| compound | symmetry | case | method | remark | Y 3d XPS binding energy shift from the pristine host (initial-state approximation, one atom 2.7 Å away from the defect center) [eV] | Y 3d binding energy shift from the defect-free crystal in the initial-state approximation, for one atom 2.8 Å from the defect centre (lower value of 2 site types at this distance) [eV] | initial-state Y 3d core-level binding energy shift relative to the pristine crystal for an atom 2.8 Å from the defect center (higher value of 2 inequivalent site types at that distance) [eV] | Y 3d XPS binding energy shift from the pristine host (initial-state approximation, one atom 4.1 Å away from the defect center) [eV] | Y 3d XPS binding energy shift from the pristine host (initial-state approximation, one atom 4.8 Å away from the defect center) [eV] |
|---|---|---|---|---|---|---|---|---|---|
| cubic Y2O3 | Ia-3, cubic | Ge dopant on an Y site next to a F dopant on an O site (Ge(Y)–F(O)), +2 charge state, on the yttrium site with 6 oxygen neighbors between 2.25 and 2.33 Å | r²SCAN | such values missed their lab check, which had only other elements | 0.78 | 0.81 | 0.95 | 0.79 | 0.29 |